Computed values

Q: What does DFT-r2SCAN give for cubic ScCoPdGa (F-43m)?
A: The reflectance (450 nm) is 40 %, the reflectance (550 nm) is 52 %, the reflectance (633 nm) is 49 % and the reflectance (650 nm) is 51 %.

Q: What does r2SCAN+rVV10 give for rhombohedral La8P3OTe4 (R-3m)?
A: The reflectance (450 nm) is 26 %, the reflectance (550 nm) is 24 %, the reflectance (633 nm) is 17 % and the reflectance (650 nm) is 16 %.